First-principles data

Task: estimate the PET-OMat-S (machine-learned potential) result for hcp silver (P6$_{3}$/mmc, hexagonal).
Answer: lowest zone-center optical phonon frequency (negative if imaginary) 67.80 cm⁻¹

Q: What does BEEF-vdW give for Ir2Ga3 (P-3m1)?
A: The lowest zone-center optical phonon frequency (negative if imaginary) is 85.69 cm⁻¹.

Task: estimate the PBEsol+D3(BJ) result for AuAlS2 (P63/mmc).
Answer: lowest zone-center optical phonon frequency (negative if imaginary) 26.68 cm⁻¹, average high-frequency dielectric constant 8.454, polarization-averaged long-wavelength refractive index 2.908 and birefringence Δn (n$_{e}$ − n$_{o}$) 0.325

Q: What does hybrid DFT (HSE06) give for ScIn2Ga2N5 (R3m)?
A: The lowest zone-center optical phonon frequency (negative if imaginary) is 56.62 cm⁻¹.

Q: What does PET-OMat-S (machine-learned potential) give for NaZnBi (P6$_{3}$mc, hexagonal)?
A: The lowest zone-center optical phonon frequency (negative if imaginary) is 51.85 cm⁻¹.

Q: What does DFT (r2SCAN) give for MgCd$_{2}$Zn$_{3}$Se$_{6}$ (Pmm2, orthorhombic)?
A: The lowest zone-center optical phonon frequency (negative if imaginary) is 33.98 cm⁻¹, the average lattice thermal conductivity at 300 K is 5.889 W/m·K and the isotropic average of the lattice thermal conductivity tensor at 300 K in the absence of isotopic disorder is 6.069 W/m·K.

Q: What does PET-OMAD-S (machine-learned potential) give for Cd$_{4}$SnSe$_{2}$Te$_{3}$ (R3m, rhombohedral) (on the lattice of Pb4SnSe2Te3)?
A: The lowest zone-center optical phonon frequency (negative if imaginary) is -35.66 cm⁻¹.

Task: estimate the DFT (LDA) result for chalcopyrite cadmium tin arsenide (+3% uniaxial strain along [110]).
Answer: lowest zone-center optical phonon frequency (negative if imaginary) 44.43 cm⁻¹

Q: What does DFT (PBEsol) give for Mg$_{3}$CdO$_{2}$S$_{2}$ (C2, monoclinic)?
A: The lowest zone-center optical phonon frequency (negative if imaginary) is 91.80 cm⁻¹, the average high-frequency dielectric constant is 4.594 and the polarization-averaged long-wavelength refractive index is 2.143.

Task: estimate the hybrid DFT (HSE06) result for TiNi$_{5}$ (Cmmm, orthorhombic) (-3% uniaxial strain along [001]).
Answer: lowest zone-center optical phonon frequency (negative if imaginary) 156.7 cm⁻¹

Q: What does DFT (PBEsol) give for MgIn$_{3}$ (I4/mmm, tetragonal) (on the lattice of TiIn3)?
A: The lowest zone-center optical phonon frequency (negative if imaginary) is 72.07 cm⁻¹.

Q: What does hybrid DFT (HSE06) give for Mg2GeO4 (Fd-3m)?
A: The lowest zone-center optical phonon frequency (negative if imaginary) is 211.3 cm⁻¹.

Q: What does DFT (PBEsol) give for TiNbVN$_{3}$ (Cm, monoclinic)?
A: The lowest zone-center optical phonon frequency (negative if imaginary) is 245.4 cm⁻¹, the total EPC strength λ is 0.294 and the electron mean free path at 300 K is 4.653 nm.

Task: estimate the PET-OMAD-S (machine-learned potential) result for Zr$_{4}$CN (Cmmm, orthorhombic).
Answer: lowest zone-center optical phonon frequency (negative if imaginary) 33.72 cm⁻¹

Task: estimate the DFT (PBEsol) result for PbSnSSe (P2/m) (-0.5% uniaxial strain along [100]).
Answer: lowest zone-center optical phonon frequency (negative if imaginary) -46.40 cm⁻¹

Q: What does MACE-MPA-0 (machine-learned potential) give for Pd$_{5}$Sn (R32, rhombohedral) (on the lattice of Au5Sn)?
A: The lowest zone-center optical phonon frequency (negative if imaginary) is 35.57 cm⁻¹.

Task: estimate the r2SCAN+D3(BJ) result for Al2ZrN2 (R-3m) (on the lattice of Sc2ZrN2).
Answer: lowest zone-center optical phonon frequency (negative if imaginary) 112.9 cm⁻¹

Task: estimate the MACE-MPA-0 (machine-learned potential) result for Ag$_{5}$Y (P4/mmm, tetragonal).
Answer: lowest zone-center optical phonon frequency (negative if imaginary) 66.84 cm⁻¹

Q: What does PET-OMat-S (machine-learned potential) give for Ti$_{2}$Rh$_{4}$SiGe (Cmmm, orthorhombic) (+1.5% biaxial strain in the (001) plane, other dimensions held)?
A: The lowest zone-center optical phonon frequency (negative if imaginary) is -36.04 cm⁻¹.

Task: estimate the hybrid DFT (HSE06) result for Ba$_{2}$GaAl (R3m, rhombohedral) (+4.5% biaxial strain in the (0001) plane, other dimensions held).
Answer: lowest zone-center optical phonon frequency (negative if imaginary) 44.13 cm⁻¹

Task: estimate the hybrid DFT (HSE06) result for NbPt (Pmma, orthorhombic) (+3.6% shear strain between [010] and [001]).
Answer: lowest zone-center optical phonon frequency (negative if imaginary) 70.39 cm⁻¹

Task: estimate the DFT (PBEsol) result for AgC2N3 (Pnma) (-3% uniaxial strain along [001], other dimensions held).
Answer: lowest zone-center optical phonon frequency (negative if imaginary) -31.91 cm⁻¹, average high-frequency dielectric constant 3.756 and polarization-averaged long-wavelength refractive index 1.938

Q: What does HISS give for germanium disulfide (P3$_{1}$21, trigonal) (+0.75% biaxial strain in the (0001) plane)?
A: The lowest zone-center optical phonon frequency (negative if imaginary) is 53.05 cm⁻¹.

Task: estimate the SevenNet-0 (machine-learned potential) result for Pb$_{3}$MgSe$_{2}$Te$_{2}$ (R3m, rhombohedral) (-1% biaxial strain in the (10-10) plane).
Answer: lowest zone-center optical phonon frequency (negative if imaginary) 33.49 cm⁻¹